First-principles data

| Crystal | Symmetry | Functional | Poisson's ratio (Voigt–Reuss–Hill average) | Longitudinal sound speed in the polycrystalline material [km s⁻¹] | Polycrystalline transverse sound velocity [km s⁻¹] | ΘD (elastic) [K] |
|---|---|---|---|---|---|---|
| rock-salt SrTe | Fm-3m | DFT (PBEsol) | 0.247 | 3.630 | 2.105 | 210.8 |